{"compound": "RaSrPd2O6", "space_group": "P3m1", "method": "r²SCAN", "remark": "doubtful: the cell and its end members may not have kept one structure", "alloy formation enthalpy from the P63mc parent compounds RaPdO3 and SrPdO3 [meV per atom]": 17.37}